{"compound": "orthorhombic Ba₄SrPbN₂Bi₂", "space_group": "Cmmm, no. 65", "method": "SevenNet-0 (machine-learned potential)", "V/N [Å³ per atom]": 33.5}
{"compound": "orthorhombic MgHg₃Se₃Te", "space_group": "Pmm2, no. 25", "method": "DFT (PBEsol)", "density of states within about 0.2 eV of the Fermi energy [states/eV per atom]": 0.412}
{"compound": "tetragonal Lu₂PN₂", "space_group": "I4/mmm, no. 139", "method": "DFT (r2SCAN)", "density of states within about 0.2 eV of the Fermi energy [states/eV per atom]": 0.370}
{"compound": "Sc5Ga3N8", "space_group": "C222", "method": "PET-OMat-S (machine-learned potential)", "V/N [Å³ per atom]": 11.0}